Compound & Space group & System & Theory & Remark & Result \\
\hline
orthorhombic MoSeO$_{4}$ & No. 65 & - & PET-OMat-S (machine-learned potential) & not the ground state & bulk modulus 176 GPa \\
orthorhombic Ba$_{2}$TiSnO$_{6}$ & No. 38 & - & HSE06 & - & calculated smallest direct gap 4.209 eV \\
orthorhombic Fe$_{2}$CoNi & No. 47 & - & PBE & doubtful: it includes the strain energy of another functional's geometry & formation energy 0.01 eV per atom \\
trigonal Mo$_{4}$S$_{4}$SeTe$_{3}$ & No. 156 & - & LDA & doubtful: it includes the strain energy of another functional's geometry & formation energy -0.64 eV per atom \\
tetragonal EuPr$_{4}$ZnTl$_{2}$ & No. 140 & - & PBE+U & - & volume 31.3 Å³ per atom \\
trigonal HfSiC$_{2}$ & No. 156 & - & PBEsol & - & mean electron effective mass 0.58 electron masses \\
hexagonal MoSTe & No. 186 & - & PBEsol & doubtful: it includes the strain energy of another functional's geometry & formation energy -0.60 eV per atom \\
hexagonal Zn$_{4}$Ga$_{2}$O$_{7}$ & No. 194 & - & vdW-DF & doubtful: it includes the strain energy of another functional's geometry & formation energy -1.72 eV per atom \\
rhombohedral Ge$_{7}$Si$_{3}$ & No. 160 & ε_[0001] = +4.5%, uniaxial & Tersoff (force field) & - & energy relative to the unstrained cell 20.95 meV/atom; uniaxial stress, positive in tension 6.696 GPa \\
trigonal NaLi$_{2}$H$_{3}$ & No. 164 & ε_[11$\bar{2}$0] = +2%, uniaxial & PBEsol & without LO-TO splitting & highest zone-center phonon frequency 989 cm⁻¹ \\
Al2Cu & I4/mmm & +2% uniaxial strain along [100] & PBEsol & - & density of states within about 0.2 eV of the Fermi level 0.371 states/eV per atom; uniaxial stress, positive in tension 2.789 GPa \\
cubic Al$_{4}$SbAs$_{3}$ & No. 215 & - & PBE & - & bulk modulus 61 GPa \\
trigonal Ga$_{3}$Al$_{3}$P$_{5}$As & No. 156 & +1% equibiaxial strain in (0001) & revPBE & - & mean electron effective mass 0.19 electron masses \\
rhombohedral HfZr$_{2}$V$_{2}$N$_{5}$ & No. 166 & +1.5% equibiaxial strain in (11$\bar{2}$0) & PBEsol & - & calculated band gap 0.00 eV \\
TiGeO4 & Cmmm & -0.8% biaxial strain in the (001) plane & PBE & doubtful & static dielectric constant 103.1 \\
Cu2O & Pn-3m & +2.25% shear strain between [001] and [110] & PET-OMat-S (machine-learned potential) & - & energy relative to the unstrained cell 0.031 meV/atom; shear stress 0.009 GPa \\